We ran transition-state theory on ωB97M-V//r²SCAN+rVV10 on HfCl4 adsorbed on a full inhibitor layer of aniline (bound by aniline → C6H6N* + H*; 1.4 per nm²) on dehydrated surface of amorphous SiO2 bearing strained, exposed Si centers and 1.4 free OH groups per square nanometer (1.45 nm² cell) (remark: not checked against measurements; one patch of a glass that a learned potential made; the slab has a lower form; with estimated vibrations) and found that its molecular desorption activation energy from the local Arrhenius slope at 250 °C is 1.36 eV, its common logarithm of k_des in s⁻¹ for the molecularly adsorbed species leaving intact at 150 °C is 1.8, its common logarithm of k_des in s⁻¹ for the molecularly adsorbed species leaving intact at 250 °C is 4.9 and its common logarithm of k_des in s⁻¹ for the molecularly adsorbed species leaving intact at 350 °C is 7.0.